Calculated properties

r2SCAN run on Ba3Al2Sn3 (space group P21/m), neutral Sn vacancy (3-fold site), 32-atom cell, from the pure elements finished: formation energy = 1.7 eV
HSE06 run on NaFeGe₂O₆ pyroxene (remark: not the ground state) finished: calculated band gap E_g = 3.9 eV
HSE12s run on tetragonal Ti₅AlPb₂ (space group #140) finished: calculated band gap E_g = 0.0 eV
PBEsol run on cubic NbNi₃Se₄ (space group #215), Pt_Ni, 1 in every 12 substituted finished: substitution energy = 0.2 eV
r2SCAN run on copper molybdate-III(001) slab (space group #2), 17.4 Å thick (remark: not the ground state) finished: EA = 6.2 eV
r2SCAN+D3(BJ) run on monoclinic Ge₂Ga₂Bi₂SeS (space group #6) finished: enthalpy of mixing ΔH_mix from the P3m1 end members GeGaBiSe and GeGaBiS = -0.942 meV/atom
MACE-MPA-0 (machine-learned potential) run on monoclinic Mo₂N₃ (space group #8) finished: volume = 11 Å3/atom
PBEsol+SOC run on tetragonal ScTiCo₂(110) slab (space group #123), 4.2 Å thick finished: DOS within ~0.2 eV of E_F = 1.068 states/eV per atom, max. atomic spin moment m_s = 0.002 μB
r2SCAN+SOC run on rhombohedral Pb₂AsI (space group #160), Hᵢ⁰, 28-atom supercell, elemental reference states (remark: doubtful: it includes the strain energy of another functional's geometry) finished: formation energy = 0.8 eV
r2SCAN run on tetragonal FePtNi₂(100) slab (space group #119), 7.3 Å thick finished: workfunction = 4.8 eV
SCAN run on monoclinic AlGaIn₆N₆As₂ (space group #8) finished: DOS within ~0.4 eV of E_F = 0.079 states/eV per atom
SevenNet-0 (machine-learned potential) run on hexagonal Ba₂PdCuP₂ (space group #187) (remark: without LO-TO splitting) finished: maximum zone-center phonon frequency (no LO-TO splitting) = 174 cm^-1
HISS run on tetragonal LiMg₃W₂Pd₁₈ (space group #107) finished: calculated band gap E_g = 0.0 eV
r2SCAN+SOC run on rhombohedral MgTi₂Pd₄Zn (space group #166), Va_Pd⁰ (8-fold site), 32-atom supercell, elemental reference states finished: formation energy = 1.8 eV
HSE06 run on trigonal RhCo(101̄0) slab (space group #164), 4.5 Å thick (remark: doubtful: the cells may be in different spin or electronic states, so their differences needn't come from the stated change) finished: net magnetic moment μ = 1.7 μB/atom
PBEsol run on trigonal Ru₁₁Rh₃ (space group #156) finished: elastic constant C33 = 651.9 GPa, elastic constant C44 = 153.4 GPa, Poisson's ratio ν_H in the Hill approximation = 0.272
SevenNet-l3i5 (machine-learned potential) run on ZrNiSi2 (space group Cmcm) finished: bulk modulus B = 158 GPa
PBEsol run on cubic CaLaPdCu (space group #216) finished: DOS within ~0.4 eV of E_F = 0.629 states/eV per atom
SG4 run on tetragonal ZrNb₂N (space group #129) finished: DOS within ~0.4 eV of E_F = 0.766 states/eV per atom
PBEsol run on Pd₈AgZn₂, (010) slab, roughly 10 angstroms thick, using the ordered phase's crystallographic axes finished: calculated band gap E_g = 0.0 eV
r2SCAN run on scheelite lutetium orthovanadate, Ba_Lu, 1 in every 4 substituted finished: cell spin magnetic moment = 1 μB, max. atomic spin moment m_s = 0.267 μB
HSE06 run on monoclinic CdSn₃At₈ (space group #6) finished: average electron effective mass = 0.23 m₀
HSE06 run on tetragonal MgY₂Se₃(100) slab (space group #139), 7.9 Å thick finished: workfunction = 3.1 eV
HSE06 run on triclinic BaMg₁₁Zn (space group #2), Zn_Mg⁰ (next to 8 Mg and 2 Zn), cell size N_atoms = 26 finished: DOS within ~0.4 eV of E_F = 0.389 states/eV per atom